Computed values

At the r2SCAN+rVV10 level, the reaction Si-N + H2O → Si-OH + H-N of one molecule with one Si-N bond in silicon-rich hydrogenated amorphous silicon nitride (SiN:H) with 13% H (modelled as Si52N56H16) (at one 1.75 Å bond picked as typical, with the attacked Si bonded to 1 H and 3 N, and the leaving N to 3 Si at angles of 108° and 125° to the bond) (remark: this method missed its lab check on reaction energies; the glass is a bond-switching model; the attacked bond doesn't fully break) shows a free energy of reaction (each gas at 1 bar, 25 °C) of 1.50 eV, a free energy of reaction (each gas at 1 bar, 400 °C) of 2.14 eV and a free energy of reaction (each gas at 1 bar, 900 °C) of 2.95 eV.
According to RPBE, O in an interstitial position in rock salt TaC [Fm-3m] (in the lowest form on its migration path) (remark: not checked against measurements) has a lowest principal value of the elastic dipole (positive if it expands the crystal) of 20.1 eV, a middle principal value of the elastic dipole (positive if it expands the crystal) of 20.1 eV and a highest principal value of the elastic dipole (positive if it expands the crystal) of 27.0 eV.
At the PBEsol ΔSCF on r2SCAN+rVV10 geometries level, a C atom (in CH3; bonded to 3 H, and to Si of the surface; 1.5 Å above the adsorbate-free surface's top heavy atom) of reacted GaMe3 (split into CH3Ga (on Ni and Si) and 2 × CH3 (on Si)) on clean NiSi(010) (Pnma setting, b the shortest axis) (coverage 0.89 per nm²) (remark: its lab check passed, but had no case like this; the thin slab distorts; the surface is metastable, as it has a lower form; other products may be lower) shows a core-level C 1s binding energy (from the Fermi level, calibrated to one measured line) of 283.75 eV.
According to r2SCAN ΔSCF, a Ga atom (with a share of the trapped electrons; neighbours O at 1.91, 1.93 and 1.94 Å; nearest metal Zn at 2.57 Å; 1.86 Å from the defect) at an O vacancy (charge 0; the missing O was bonded to 1 In, 2 Ga and 1 Zn; nearest metals Zn at 1.7 Å, Ga at 1.8 Å, Ga at 1.9 Å, In at 2.5 Å and Zn at 3.7 Å) in InGaZnO4 (amorphous, low density, 5.24 g/cm³) (remark: not checked against measurements; a learned potential made the glass) has a core-level Ga 2p binding-energy shift (relative to its element's mean in the defect-free film) of -0.40 eV.
According to PBEsol ΔSCF on r2SCAN+rVV10 geometries, a Cl atom (bonded to Ta; one of 2 alike) of intact adsorbed TaCl5 on Ru(0001) with a quarter monolayer of atomic oxygen adsorbed at hcp hollows in a (2×2) arrangement (coverage 0.99 per nm²) (remark: its lab check passed, but had no case like this) has a core-level Cl 2p3/2 binding energy (from the Fermi level, calibrated to one measured line) of 197.97 eV.
At the r2SCAN+rVV10 level, orthorhombic HfO2 (space group Pbca, antipolar) (clamped to the polar phase's (111) plane at 0% biaxial strain, in its own lowest orientation) shows an effective coordination number of Hf of 6.9, a mean bond length of Hf of 2.136 Å, an effective coordination number of O of 3.5 and a mean bond length of O of 2.134 Å.
At the HSE06 on r2SCAN geometries level, an H atom (neighbours Zn at 1.67 Å (which has 3 O), Zn at 1.73 Å (4 O); nearest O at 2.38 and 2.52 Å) with the most spin in its sphere at interstitial H (charge 0; as H on metal; nearest metals Zn at 1.7 Å, Zn at 1.7 Å, In at 3.0 Å, Ga at 3.3 Å and Zn at 3.7 Å) in In-Ga-Zn oxide (amorphous, 5:1:6 metal atomic ratio) (remark: a learned potential made the glass; the structure isn't a minimum in HSE06; this form is never the stable one in HSE06) shows an isotropic ¹H hyperfine coupling of 671 MHz, a principal ¹H hyperfine value (smallest in size) of 668 MHz, a principal ¹H hyperfine value (middle in size) of 669 MHz and a principal ¹H hyperfine value (largest in size) of 674 MHz.
According to PBEsol on HSE06 geometries, a N dopant on a Si site in zinc blende SiGe [F-43m] (an ordered alloy, charge 0, spin 1/2, about Td symmetry, nucleus: Si with 4 Ge at 2.39 to 2.44 Å, 2.44 Å from the atom with the most spin, mean of 12 alike) (remark: rough, as it's sensitive to the k-mesh; the isotropic part lacks core polarization) has an isotropic ²⁹Si hyperfine coupling a of -5.67 MHz and an axial ²⁹Si hyperfine coupling b (A∥ = a + 2b) of -0.76 MHz.